Computed values

Ba₂CdTeO₆ (space group Fm3̄m) by r2SCAN, averaged at 300 K → ⟨m_h*⟩ 2.50 mₑ
manganese bismuth telluride (Bi₂MnTe₄) (space group R3̄m) by r2SCAN+rVV10, averaged at 300 K → ⟨m_h*⟩ 0.65 mₑ
CaNiO₂ (space group Fd3̄m) by r2SCAN+U, averaged at 300 K → ⟨m_h*⟩ 1.49 mₑ
K₂Ga₂As₂O₇ (space group Imm2) by r2SCAN, averaged at 300 K → ⟨m_h*⟩ 2.20 mₑ
Hg4As2BrCl (space group Pmma) by r2SCAN+D4, averaged at 300 K → ⟨m_h*⟩ 0.44 mₑ
Ge2Te3Br4 (space group P-3m1) by r2SCAN, averaged at 300 K → ⟨m_h*⟩ 0.70 mₑ
Rb₂BiInBr₆ (space group P1̄) by r2SCAN+rVV10, averaged at 300 K → ⟨m_h*⟩ 0.23 mₑ
KYTe₂ (space group R3̄m) by r2SCAN, averaged at 300 K → ⟨m_h*⟩ 0.553 mₑ
CaLa₂Te₄ (space group I4̄2d) by r2SCAN+rVV10, averaged at 300 K → ⟨m_h*⟩ 0.73 mₑ
indium monotelluride (InTe) (space group C2/m) by r2SCAN+rVV10, averaged at 300 K → ⟨m_h*⟩ 1.33 mₑ; vs lab value: InTe (tetragonal, I4/mcm): hole mass 0.26 m_e
ilmenite-type TlSbO₃ (space group R3̄) by r2SCAN+rVV10, averaged at 300 K → ⟨m_h*⟩ 0.87 mₑ
BaInSbO (space group Pmn2₁) by r2SCAN, averaged at 300 K → ⟨m_h*⟩ 0.33 mₑ
NbHSeS (space group P6₃mc) by r2SCAN, averaged at 300 K → ⟨m_h*⟩ 0.90 mₑ
CaGa2As2 (space group R-3m) by r2SCAN+rVV10, averaged at 300 K → ⟨m_h*⟩ 0.11 mₑ
α-chromium oxyhydroxide (space group R3m) by r2SCAN+rVV10, averaged at 300 K → ⟨m_h*⟩ 3.42 mₑ
Al₂Te₅ (space group C2/m) by r2SCAN+rVV10, averaged at 300 K → ⟨m_h*⟩ 0.51 mₑ
Rb2SnO3 (space group Cmc21) by r2SCAN, averaged at 300 K → ⟨m_h*⟩ 4.40 mₑ
Bi₂Mg₂Te₅ (space group P3̄m1) by r2SCAN+rVV10, averaged at 300 K → ⟨m_h*⟩ 0.53 mₑ
KZnSb (space group P6₃/mmc) by r2SCAN+rVV10, averaged at 300 K → ⟨m_h*⟩ 0.34 mₑ
KCuO (space group Cmcm) by a calculation of effective masses (r2SCAN on HSE06's structure, without spin-orbit coupling) → ⟨m_h*⟩ 1.017 mₑ, m*_DOS,e 2.788 mₑ, effective electron mass m_n* in the direction of lowest mass 0.905 mₑ, maximum directional electron effective mass 2.904 mₑ, vertical energy gap from the conduction band edge to the next band up 1.09 eV, density of states effective mass of holes m_dh 9.64 mₑ
GaTeI (space group P3m1) by r2SCAN+D4, averaged at 300 K → ⟨m_h*⟩ 1.60 mₑ
CsMgI3 (space group P63/mmc) by r2SCAN+rVV10, averaged at 300 K → ⟨m_h*⟩ 1.04 mₑ
chalcopyrite AgFeSe₂ (space group I4̄2d) by r2SCAN+rVV10, averaged at 300 K → ⟨m_h*⟩ 0.74 mₑ
SnGe₂O₆ (space group P312) by a calculation of effective masses (r2SCAN on HSE06's structure, without spin-orbit coupling) → ⟨m_h*⟩ 1.37 mₑ, m*_DOS,e 0.20 mₑ, effective electron mass m_n* in the direction of lowest mass 0.19 mₑ, maximum directional electron effective mass 0.20 mₑ, vertical energy gap from the conduction band edge to the next band up 5.00 eV, density of states effective mass of holes m_dh 3.16 mₑ
KCu₂NbS₄ (space group Ama2) by r2SCAN+rVV10, averaged at 300 K → ⟨m_h*⟩ 1.55 mₑ
LiCaSb (space group Pnma) by r2SCAN, averaged at 300 K → ⟨m_h*⟩ 0.31 mₑ
zinc indium sulfide (ZnIn₂S₄) (space group P6₃mc) by r2SCAN+rVV10, averaged at 300 K → ⟨m_h*⟩ 0.81 mₑ
rutile GeO2 (space group P42/mnm) by r2SCAN, averaged at 300 K → ⟨m_h*⟩ 1.39 mₑ
tin monoxide (SnO) (space group C2/c) by r2SCAN, averaged at 300 K → ⟨m_h*⟩ 0.51 mₑ
ScSbO₄ (space group P2/c) by r2SCAN, averaged at 300 K → ⟨m_h*⟩ 3.04 mₑ
AgSbS2 (space group C2/c) by r2SCAN, averaged at 300 K → ⟨m_h*⟩ 0.35 mₑ
InAlSe3 (space group Cmc21) by r2SCAN+rVV10, averaged at 300 K → ⟨m_h*⟩ 1.06 mₑ